Simulation summary

Crystal	Symmetry	Functional	Remark	Mean electron effective mass [m_e]
Pb4HgS5	I4	DFT (r2SCAN)	-	0.22
CuAl3P2S2	P-4m2	hybrid DFT (HSE06)	doubtful	0.40
rhombohedral SrCaAsBr	R3m, rhombohedral	DFT (r2SCAN)	-	0.45
orthorhombic ordered Ba₀.₅Sr₀.₅HfO₃	Imm2, orthorhombic	HISS	-	0.55
orthorhombic ordered Sc₀.₂In₀.₄Ga₀.₄N	Imm2, orthorhombic	DFT-PBEsol	-	0.14
rhombohedral LiCaSeCl	R3m, rhombohedral	DFT-PBEsol	-	0.40
monoclinic SrZn₂Cl₂F₄	Cm, monoclinic	AM05	-	0.46
tetragonal PbHg₃S₄	I4̄2m, tetragonal	DFT (r2SCAN)	-	0.82
MgHgZn2Se4	P3m1	hybrid DFT (HSE06)	-	0.12
orthorhombic HfSnGe₂O₈	Cmmm, orthorhombic	r2SCAN+SOC	-	0.30
trigonal HfPtS₃Te	P3m1, trigonal	v2-sregTM	-	0.65
trigonal CsKHfF₆	P312, trigonal	DFT-PBEsol	-	0.59
monoclinic SrCa₄CdTe₆	C2/m, monoclinic	HISS+SOC	doubtful	1.00
SiMoO5	C2/c	DFT (r2SCAN)	-	1.10
trigonal BaRaPd₂O₆	P3m1, trigonal	DFT (r2SCAN)	-	1.46
tetragonal K₂NaOBr	P4/mmm, tetragonal	DFT (r2SCAN)	-	0.38
Ca2SbF	Pmmn	DFT-PBEsol	doubtful	0.21
hexagonal AgAuAl₂O₄	P6̄m2, hexagonal	DFT-PBEsol	-	0.54
Ag2CuPS4	I-4	DFT (LDA)	-	0.20
monoclinic KNa₂TlBr₂Cl₂	P2/m, monoclinic	DFT-PBEsol	-	0.73
rhombohedral ordered In₁.₅Ga₀.₅S₃	R3, rhombohedral	r2SCAN+D3(BJ)-ATM	-	0.10
Ba2ScAgO4	P4/mmm	DFT (r2SCAN)	-	1.56
AgCuCdGeSe3S	P1	r2SCAN+rVV10	doubtful: the gap is so narrow that the bands may be inverted	0.06
triclinic Bi₃SbGe₂O₁₀	P1, triclinic	DFT-PBEsol	-	0.49